DFT results

rev-vdW-DF2 predicts that aluminum cluster (n = 5) on a bare alpha-phase Al2O3(0001) substrate (best structure from the search, no reaction with the substrate) (remark: the same calculation in r2SCAN+rVV10 missed its lab check) has an energy released per atom when isolated adatoms aggregate into the cluster (positive if exothermic) of 0.38 eV, an energy cost of splitting off one atom as an isolated adatom of 0.68 eV, an E_form per atom (vs. bulk metal) of 0.34 eV, an average binding energy per atom of the supported cluster, free-atom reference (positive = bound) of 3.00 eV and a splitting energy into 3-atom + 2-atom adsorbed clusters of 1.35 eV.

RPBE predicts that W_5 on clean TiC(100) (best structure from the search, no reaction with the substrate) (remark: the same calculation in r2SCAN+rVV10 missed its lab check) has an energy released per atom when isolated adatoms aggregate into the cluster (positive if exothermic) of 1.20 eV, an energy cost of splitting off one atom as an isolated adatom of 1.35 eV, an E_form per atom (vs. bulk metal) of 1.87 eV and an average binding energy per atom of the supported cluster, free-atom reference (positive = bound) of 5.78 eV.

RPBE predicts that cluster of 6 W atoms on Ru(0001) (best structure from the search, no reaction with the substrate) (remark: the same calculation in r2SCAN+rVV10 missed its lab check; a larger cell may hold a lower, longer shape) has an energy released per atom when isolated adatoms aggregate into the cluster (positive if exothermic) of 0.16 eV, an energy cost of splitting off one atom as an isolated adatom of 0.57 eV, an E_form per atom (vs. bulk metal) of 1.19 eV, an average binding energy per atom of the supported cluster, free-atom reference (positive = bound) of 6.47 eV, a splitting energy into 4-atom + 2-atom adsorbed clusters of 1.24 eV and a splitting energy into 3-atom + 3-atom adsorbed clusters of 1.09 eV.

r²SCAN+rVV10 predicts that molybdenum cluster (6 atoms) on SiO2 (α-cristobalite, (101) surface, 4.9 Si-H per nm²) (best structure from the search, no reaction with the substrate) (remark: this method missed its lab check; rests on an intact structure that is metastable against reacting with the surface) has an energy released per atom when isolated adatoms aggregate into the cluster (positive if exothermic) of 2.55 eV, an energy cost of splitting off one atom as an isolated adatom of 3.17 eV, an E_form per atom (vs. bulk metal) of 3.20 eV, an average binding energy per atom of the supported cluster, free-atom reference (positive = bound) of 2.79 eV, a splitting energy into 4-atom + 2-atom adsorbed clusters of 4.29 eV and a splitting energy into 3-atom + 3-atom adsorbed clusters of 6.68 eV.

rev-vdW-DF2 predicts that Pt_3 on 2D hexagonal BN (monolayer) (best structure from the search, no reaction with the substrate) (remark: the same calculation in r2SCAN+rVV10 missed its lab check) has an energy released per atom when isolated adatoms aggregate into the cluster (positive if exothermic) of 1.34 eV, an energy cost of splitting off one atom as an isolated adatom of 2.62 eV and an E_form per atom (vs. bulk metal) of 2.76 eV.

r²SCAN+rVV10 predicts that a 4-atom Au cluster on θ-TaN(0001), with a full layer of NH in the places of the next N (lowest form found, unreacted with the surface) (remark: this method missed its lab check; a larger cell may hold a lower, longer shape; the program warned about an electronic state; the slab's magnetism may be an artefact; an idealized termination) has an energy released per atom when isolated adatoms aggregate into the cluster (positive if exothermic) of 0.96 eV, an energy cost of splitting off one atom as an isolated adatom of 1.25 eV, an E_form per atom (vs. bulk metal) of 1.54 eV, an average binding energy per atom of the supported cluster, free-atom reference (positive = bound) of 2.27 eV and a splitting energy into 2-atom + 2-atom adsorbed clusters of 1.29 eV.

RPBE gives Sb_2 cluster on the clean Ti-terminated TiN(111) surface (best structure from the search, no reaction with the substrate) (remark: the same calculation in r2SCAN+rVV10 missed its lab check; the program warned about an electronic state; the slab's magnetism may be an artefact) an energy released per atom when isolated adatoms aggregate into the cluster (positive if exothermic) of 0.00 eV and an energy cost of splitting off one atom as an isolated adatom of 0.00 eV.

r²SCAN+rVV10 gives a cluster of 4 copper atoms on the (100) face of silicon (2×1 reconstruction), with one OH and one H coadsorbed on every dimer and all OH lined up on one side of the row (best structure from the search, no reaction with the substrate) (remark: this method missed its lab check; an atom lies within the surface; includes the cost of raising sunken adatoms to the surface; rests on an intact structure that is metastable against reacting with the surface; the flat form isn't level) an energy released per atom when isolated adatoms aggregate into the cluster (positive if exothermic) of 0.51 eV and an energy cost of splitting off one atom as an isolated adatom of 0.95 eV.